Computed values

| crystal | space group | theory | maximum distance from Zr to its first-shell neighbors [angstrom] |
|---|---|---|---|
| Zr$_{3}$HfO$_{8}$ | Pmm2 | GGA-PBE | 2.081 |